First-principles data

When the gas-phase reaction Rh(cod)Cp → Rh(cyclo[CH2CH2CHCHCH2CHCHCH])Cp + H (cod: 1,5-cyclooctadiene) is calculated with r²SCAN-D4//PBE0-D3(BJ) (remark: not checked against measurements), the reaction enthalpy at 298 K is 350.2 kJ/mol.
We ran PBE0-D3(BJ) on the gas-phase reaction Cu(hfac)2 → Cu(hfac) + hfac (hfac: hexafluoroacetylacetonate) (remark: not checked against measurements) and found that its reaction enthalpy at 298 K is 319.4 kJ/mol and its reaction entropy at 298 K and 1 bar is 221 J/(mol K).
We ran CCSD(T)//PBE0-D3(BJ) on the gas-phase reaction Ti(NHEt)(NMe2)3 → Ti(NH2)(NMe2)3 + C2H4 (remark: not checked against measurements) and found that its reaction enthalpy at 298 K is 68.0 kJ/mol.
We ran PBE0-D3(BJ)//ωB97X-D3(BJ) on the gas-phase conversion of Rh(CH2CHCH2)3 to Rh(CH2CHCH2)2Cl via protonolysis by HCl with release of CH3CHCH2 (remark: the same calculation in ωB97M-V missed its lab check on transition metals' reaction enthalpies) and found that its reaction enthalpy at 298 K is -41.8 kJ/mol.
We ran ωB97M(2)//PBE0-D3(BJ) on the gas-phase reaction GaCl2(NHiPr) → GaCl2(NH2) + propene (remark: not checked against measurements) and found that its reaction enthalpy at 298 K is 71.6 kJ/mol.
When the gas-phase silylation CuCl + SiH4 → Cu(SiH3) + HCl is calculated with ωB97M-V//ωB97X-D3(BJ) (remark: not checked against measurements), the reaction enthalpy at 298 K is 65.7 kJ/mol, the Gibbs energy of reaction at 100 °C and 1 bar is 62.1 kJ/mol, the Gibbs energy of reaction at 200 °C and 1 bar is 60.9 kJ/mol, the Gibbs energy of reaction at 300 °C and 1 bar is 59.5 kJ/mol and the Gibbs energy of reaction at 400 °C and 1 bar is 58.1 kJ/mol.
When the gas-phase reaction InCl2(NHiPr) → InHCl2 + HN=CMe2 is calculated with ωB97M(2)//PBE0-D3(BJ) (remark: not checked against measurements), the reaction enthalpy at 298 K is 85.6 kJ/mol.
When the gas-phase reaction H2O2 → H2 + O2 is calculated with r²SCAN-D4//PBE0-D3(BJ) (remark: not checked against measurements), the reaction enthalpy at 298 K is 100.2 kJ/mol.
When the silyl-transfer reaction WCl5 + Si2H6 → W(SiH3)Cl4 + SiH3Cl in the gas phase is calculated with CCSD(T)//ωB97X-D3(BJ) (remark: not checked against measurements; strong spin-orbit coupling is left out), the reaction enthalpy at 298 K is -19.0 kJ/mol.
When the gas-phase reaction C6H5NH2 + cyclo[OSiH2OSiH2OSiH2] → C6H5NHSiH2OSiH2OSiH2OH (second reactant: a molecular model of a siloxane ring of three Si; surface modeled: silica) is calculated with ωB97M-V//ωB97X-D3(BJ) (remark: not checked against measurements), the reaction enthalpy at 298 K is 6.8 kJ/mol, the Gibbs energy of reaction at 100 °C and 1 bar is 63.7 kJ/mol, the Gibbs energy of reaction at 200 °C and 1 bar is 79.8 kJ/mol, the Gibbs energy of reaction at 300 °C and 1 bar is 95.8 kJ/mol and the Gibbs energy of reaction at 400 °C and 1 bar is 111.6 kJ/mol.
We ran ωB97M-V//PBE0-D3(BJ) on the gas-phase reaction TiCp2Cl2 + H2 → TiCpHCl2 + CpH (remark: not checked against measurements) and found that its reaction enthalpy at 298 K is 104.1 kJ/mol, its Gibbs energy of reaction at 298 K and 1 bar is 81 kJ/mol, its Gibbs energy of reaction at 500 K and 1 bar is 66 kJ/mol and its Gibbs energy of reaction at 700 K and 1 bar is 53 kJ/mol.
When the gas-phase reaction GaH2(OiPr) → GaH + iPrOH is calculated with CCSD(T)//PBE0-D3(BJ) (remark: not checked against measurements), the reaction enthalpy at 298 K is 126.5 kJ/mol.
We ran ωB97M-V//ωB97X-D3(BJ) on the gas-phase conversion of ZrCl4 to Zr(NH2NH)Cl3 via protonolysis by N2H4 with release of HCl (remark: this method missed its lab check on transition metals' reaction enthalpies) and found that its reaction enthalpy at 298 K is 13.2 kJ/mol, its Gibbs energy of reaction at 100 °C and 1 bar is 15.7 kJ/mol, its Gibbs energy of reaction at 200 °C and 1 bar is 16.1 kJ/mol, its Gibbs energy of reaction at 300 °C and 1 bar is 16.3 kJ/mol and its Gibbs energy of reaction at 400 °C and 1 bar is 16.3 kJ/mol.
We ran r²SCAN-D4//ωB97X-D3(BJ) on gas-phase ligand exchange between SiCl4 and SiH(CH3)3 to form SiHCl3 and SiCl(CH3)3 (remark: not checked against measurements) and found that its reaction enthalpy at 298 K is -27.2 kJ/mol.
When the gas-phase reaction WF6 + cyclo[OSiH2OSiH2OSiH2] → W(OSiH2OSiH2OSiH2F)F5 (second reactant: a molecular model of a siloxane ring of three Si; surface modeled: silica) is calculated with ωB97M-V//ωB97X-D3(BJ) (remark: not checked against measurements), the reaction enthalpy at 298 K is -68.5 kJ/mol, the Gibbs energy of reaction at 100 °C and 1 bar is -20.3 kJ/mol, the Gibbs energy of reaction at 200 °C and 1 bar is -6.1 kJ/mol, the Gibbs energy of reaction at 300 °C and 1 bar is 8.2 kJ/mol and the Gibbs energy of reaction at 400 °C and 1 bar is 22.4 kJ/mol.
We ran ωB97M-V//ωB97X-D3(BJ) on the gas-phase protolysis GeCl4 + HI → GeCl3I + HCl and found that its reaction enthalpy at 298 K is -6.3 kJ/mol, its Gibbs energy of reaction at 100 °C and 1 bar is -10.0 kJ/mol, its Gibbs energy of reaction at 200 °C and 1 bar is -10.7 kJ/mol, its Gibbs energy of reaction at 300 °C and 1 bar is -11.4 kJ/mol and its Gibbs energy of reaction at 400 °C and 1 bar is -12.1 kJ/mol.
When the gas-phase reaction Al(CH3)ClF → AlCl + CH3F is calculated with PBE0-D3(BJ) (remark: not checked against measurements), the reaction enthalpy at 298 K is 336.5 kJ/mol and the reaction entropy at 298 K and 1 bar is 119 J/(mol K).
We ran CCSD(T)//ωB97X-D3(BJ) on the silyl-transfer reaction HfF4 + SiH4 → Hf(SiH3)F3 + HF in the gas phase (remark: not checked against measurements) and found that its reaction enthalpy at 298 K is 219.1 kJ/mol.
When the gas-phase reaction Ru(CH2CHCHCH2)(CO)3 → Ru(CH2CHCHCH2)(CO)2 + CO is calculated with ωB97M(2)//PBE0-D3(BJ) (remark: the same calculation in ωB97M-V missed its lab check), the reaction enthalpy at 298 K is 174.8 kJ/mol.
When the gas-phase reaction MoO2Cl2 + H2O → MoO2Cl(OH) + HCl is calculated with CCSD(T)//PBE0-D3(BJ) (remark: not checked against measurements), the reaction enthalpy at 298 K is 26.0 kJ/mol.
When the gas-phase reaction PH2(OMe) → PH3 + HCHO is calculated with CCSD(T)//PBE0-D3(BJ) (remark: not checked against measurements), the reaction enthalpy at 298 K is 78.4 kJ/mol.
We ran r²SCAN-D4//PBE0-D3(BJ) on the gas-phase reaction GeH3Me → GeH2 + CH4 (remark: not checked against measurements) and found that its reaction enthalpy at 298 K is 144.2 kJ/mol.
When the gas-phase reaction CH2CHCHCH2 → CH2CHCCH + H2 is calculated with optB88-vdW//PBE0-D3(BJ) (remark: not checked against measurements), the reaction enthalpy at 298 K is 173.6 kJ/mol.
When the gas-phase reaction Sc(acac)3 → Sc(CH3C(O)CHCO)(acac)2 + CH3 (acac: acetylacetonate) is calculated with RPBE//PBE0-D3(BJ) (remark: not checked against measurements), the reaction enthalpy at 298 K is 338.5 kJ/mol.